GaSe, doped with 10^17.6 cm⁻³ Zn and 10^18.7 cm⁻³ Sn, grown at 350 °C with anion share 0.75 / our DFT code (r²SCAN) (remark: in holes, at the solubility limit) / log₁₀(doping limit/cm⁻³) 15.97
NaCl-type NNp / r2SCAN meta-GGA / average volume per atom 15.3 Å^3/atom
Tl in Ir at 720 °C / VASP (PBE) / binding energy of a vacancy to the solute 0.525 eV / relaxation volume V_rel of the solute atom 6.99 Å3 / jump attempt frequency 2.01 THz / log₁₀ solute diffusivity (cm²/s) -18.62
tetragonal Be4LaN4Na (#125) / r2SCAN meta-GGA / formation enthalpy -1.17 eV atom⁻¹
tetragonal NpO3 (#140) / r2SCAN meta-GGA / formation enthalpy -2.94 eV atom⁻¹
Pt3Sn/Pt(111) at 150 °C / VASP (RPBE) / energy of the most favorable exchange with the second layer 0.31 eV / desorption temperature T_des 347 K / θ_CO 0.25 ML
Ge, doped with 10^20.6 cm⁻³ Ga, grown at 900 °C / our DFT code (r²SCAN) / log₁₀(p/cm⁻³) 20.60
rhombohedral As2P3Rh4Te3 (#146) / r2SCAN meta-GGA / magnetization M 0.00 μB per atom
Si: silicon with 1 B added and 2 Si removed, structure 189a96 / r2SCAN meta-GGA / ΔE vs. initial structure -3.45 eV
trigonal CaH2S2 (#164) / r2SCAN meta-GGA / calculated density 1.79 g cm⁻³
fluorite-type F2Mg(111) surface / r2SCAN meta-GGA / ionization potential 9.08 eV
rhombohedral Ni2ScY2 (#148) / BEEF-vdW / calculated density 5.29 g cm⁻³ / Fermi-level density of states 1.03 per eV per atom
Sc3Te4I (Cm) / r²SCAN+rVV10 / average volume per atom 31.3 Å^3/atom
cubic TeZn (#216) / HSE06 hybrid DFT / calculated minimum direct band gap 2.30 eV [measured: band gap 2.3 eV (zincblende)]
descloizite (HO5PbVZn) / HSE06 hybrid DFT / calculated minimum direct band gap 4.12 eV
hexagonal Be2CuFO2 (#194) / r2SCAN meta-GGA / average volume per atom 8.4 Å^3/atom
monoclinic KO3RbZr(10-1) surface (#12) / r²SCAN+rVV10 / activation barrier E_a for dissociating gaseous H2O on the surface with the exchange-correlation functional employed 0.00 eV / activation energy for H2O* dissociation (this run's DFT functional) 0.52 eV / transition-state energy for H2O dissociation with the trial's functional -0.57 eV / molecular adsorption energy of H2O with the functional used -1.08 eV
Σ5(210) grain boundary in iron with co-segregated boron and yttrium / spin-polarised PBE / grain boundary energy -2.44 J m-2 / grain boundary segregation energy -2.30 eV per solute / segregation energy of the least favorably bound solute -1.92 eV / GB excess volume 1.43 Å
millerite (NiS), (11-20) surface plane, spin polarization neglected / DFT (PBE) / surface formation energy 0.54 J m-2
tetragonal Mn3Os2Re (#123) / r2SCAN meta-GGA / calculated density 14.99 g cm⁻³ / cohesive energy 5.58 eV atom⁻¹ / Fermi-level density of states 0.674 per eV per atom
TlPb2BrCl6 (P21/m) / DD-r²SCANH with spin-orbit coupling / DD-r2SCANH minimum direct gap minus fundamental gap 0.00 eV
TiAuAl2 (P4/mmm) / DFT (PBEsol) / calculated density 7.98 g cm⁻³ / Fermi-level density of states 0.48 per eV per atom
anion-first junction between Al4AsSb3 and underlying GaIn3As4 held at +1.6% strain / VASP (PBE) (remark: positive if it keeps its carrier in the second material) / valence-band discontinuity ΔE_V -0.0538 eV / ΔE_CB 1.05 eV
Y2Te3 (C2/m) / HSE06 hybrid DFT / calculated bandgap energy 1.22 eV
tetragonal BiLuO8P2 (#119) / r2SCAN meta-GGA / calculated density 6.47 g cm⁻³ / decomposition energy ΔE_d (compound minus competing phases) 32 meV atom⁻¹ / cohesive energy 5.65 eV atom⁻¹
orthorhombic Ac2HgNi2 (#65) / r²SCAN+rVV10 / bulk modulus (K) 53 GPa / G 21 GPa / modulus of elasticity in tension 57 GPa
cubic Ac3La (#221) / DFT (PBE) / formation enthalpy 0.01 eV atom⁻¹
monoclinic La3Mg2O14Sb3 (#8) / r2SCAN meta-GGA / average volume per atom 13.1 Å^3/atom
fourfold-coordinated vacancy in HfO2 at Δμ(O) = −3 eV / VASP (PBEsol, Makov-Payne) (remark: Fermi level 2 eV below the conduction edge) / energy cost of forming the defect 2.55 eV
marcasite-type CuSe2 / r2SCAN meta-GGA / magnetization M 0.00 μB per atom
trigonal Rh2Te2Zn (#156) / r2SCAN meta-GGA / average volume per atom 21.2 Å^3/atom
orthorhombic CaCl3Tl (#63) / r²SCAN+rVV10 / stabilisation energy of the self-trapped hole relative to the delocalised hole 0.50 eV / hole polaron level above the VBM 1.51 eV / hole polaron hopping barrier 0.19 eV